Calculated properties

Formula; Space group; Theory; Result
Ta4Mo; I4/m; r²SCAN; "interband part of Im ε(ω) at a photon energy of 3 eV 19; interband part of Im ε(ω) at a photon energy of 5 eV 16"
RbTlGeS3; C2/m; r2SCAN+rVV10 shifted to the HSE06 gap; "b-axis refractive index at 589 nm 2.34; refractive index at 589 nm in a direction 23° from the a axis 2.39; index of refraction at 589 nm for light polarized 58° from the c-axis 2.55"
VMnFeCo; F-43m; r²SCAN; "reflectance dip wavelength 400 nm; reflectivity at the dip 51 %"
CePrN2; R-3m; r²SCAN; "reflectance dip wavelength 520 nm; reflectivity at the dip 22 %"